First-principles data

Si0.5Ge0.5(100)-(2×1), with one H on each dimer atom, reaction PH3 → PH2* + H* (opening one of the surface's Si-Ge bonds), 1.22 nm² cell by rev-vdW-DF2//r²SCAN+rVV10 (remark: not checked against measurements; one random arrangement of the alloy) -> reaction energy to the adsorbed products, relative to the separated reactants -0.23 eV
*CHCCH → *CHC + *CH on NiSi(111) (Ni/Si-terminated, Si precoverage 10.4 nm⁻²), supercell area of 1.16 nm² by rev-vdW-DF2 (remark: not checked against measurements; the surface itself rearranges) -> reaction energy with each species adsorbed separately -0.13 eV
CH<sub>3</sub>NC(CH<sub>2</sub>)NCH<sub>3</sub>* dissociation to CH<sub>3</sub>NCNCH<sub>3</sub>* + CH<sub>2</sub>* on CoSi<sub>2</sub>(111)-Si by r²SCAN+rVV10//rev-vdW-DF2 (remark: not checked against measurements) -> reaction energy with each species adsorbed separately -0.07 eV
SiFCH₃* → SiCH₃* + F* step on ruthenium/silicon-terminated CsCl-type RuSi(110) by rev-vdW-DF2 (remark: not checked against measurements) -> reaction energy with each species adsorbed separately 0.71 eV
H loss from H<sub>2</sub>O* to give OH* and H* on the Si-terminated (112) facet of tetragonal-phase MoSi<sub>2</sub> already carrying 14.5 O adatoms per nm², supercell area of 1.24 nm² by r²SCAN+rVV10//rev-vdW-DF2 (remark: not checked against measurements; the surface itself rearranges; the layer rearranges into a lower form than its reference; the layer has a lower arrangement that the search missed; may include a further rebuilding of the surface) -> reaction energy with each species adsorbed separately -0.27 eV
reaction Mo(N(CH3)2)2N* + H* → Mo(N(CH3)2)N* + HN(CH3)2* on Mo/N-terminated β-Mo2N(001) by optB88-vdW//rev-vdW-DF2 (remark: this method puts whole depositions too far uphill) -> reaction energy with each species adsorbed separately 0.71 eV
amorphous MoO<sub>3</sub> with 4.1 × 10¹⁴ OH/cm² (model of Mo native oxide), reaction O-H* + SiMe2(NMe2)2 → O-SiMe2(NMe2)* + HNMe2 (SiMe2(NMe2)2 = bis(dimethylamino)dimethylsilane), surface cell area 1.46 nm² by optB88-vdW//r²SCAN+rVV10 (remark: not checked against measurements; one patch of a glass that a learned potential made) -> reaction energy between isolated reactants and isolated products -1.25 eV
COOH* → CO* + OH* on Al/Rh-terminated RhAl(110) by rev-vdW-DF2 (remark: not checked against measurements) -> reaction energy with each species adsorbed separately -0.88 eV